Computed values

* reaction Ru(CH2CHCH2)2(cod)* → Ru(CH2CHCH2)(CH2CHCH)(cod)* + H* on Ru(0001) precovered with 1.9 CH2CHCH2 per nm², 1.59 nm² cell, cod: 1,5-cyclooctadiene: RPBE//rev-vdW-DF2 (remark: the reactant is unbound in this method, so this means little) energy barrier for the surface reaction from the adsorbed initial state 0.43 eV
* splitting of surface-bound TaBr5 into adsorbed TaBr4 and one bromine adatom on the silicon-terminated (10-12) face of TaSi2 precovered with 13.8 hydrogen atoms per square nanometer, 1.53 nm² cell: r2SCAN+rVV10//rev-vdW-DF2 (remark: the same calculation in rev-vdW-DF2 missed its lab check on clean surfaces' barriers; it may split as it lands) energy barrier for the surface reaction from the adsorbed initial state 0.70 eV